DFT results

compound & case & functional & remark & result \\
\hline
amorphous In-Ga oxide (In:Ga = 2:1) & Ga atom (bonded to 4 O; 3.29 Å from the defect) at an O vacancy holding two H (charge 0; as two H on metals; the missing O was bonded to 1 In and 2 Ga; nearest metals Ga at 2.0 Å, Ga at 2.1 Å, In at 2.4 Å, In at 2.9 Å and Ga at 3.6 Å) & r²SCAN & not checked against measurements; a learned potential made the glass; with the core hole its sign may differ & initial-state chemical shift of the Ga 1s binding energy from its mean in the defect-free film 0.34 eV; initial-state contribution to the Ga 1s binding energy shift, referenced to the same atom with no defect present -0.04 eV \\
cubic lanthanum sesquioxide & oxygen-site boron & r²SCAN & - & no. of unpaired electrons for defect charge -2 1; no. of unpaired electrons for defect charge -3 0.0; on-site magnetic moment of B in the +4 charge state, integrated over the PAW sphere 0.00 μB; on-site magnetic moment of B in the +2 charge state, integrated over the PAW sphere 0.01 μB; on-site magnetic moment of B in the 0 charge state, integrated over the PAW sphere 0.20 μB; on-site magnetic moment of B in the -2 charge state, integrated over the PAW sphere 0.27 μB \\